| compound | case | theory | remark | initial-state chemical shift of the In 1s binding energy from its mean in the defect-free film [eV] |
|---|---|---|---|---|
| low-density amorphous InGaZnO4 (5.24 g/cm³) | In atom (neighbours O at 2.04, 2.04, 2.05 and 2.10 Å; nearest metal Ga at 3.04 Å), melt-quench model no. 8, without defects | r2SCAN meta-GGA | not checked against measurements; a learned potential made the glass | 0.00 |